{"formula": "bare monoclinic HfO2(-111)", "case": "F atom (bonded to Cl) of intact adsorbed ClF3, coverage 0.76 per nm²", "xc": "r2SCAN on r2SCAN+rVV10 geometries", "remark": "at best metastable, as a reacted form is lower", "Bader charge of F (ground state) [e]": -0.44}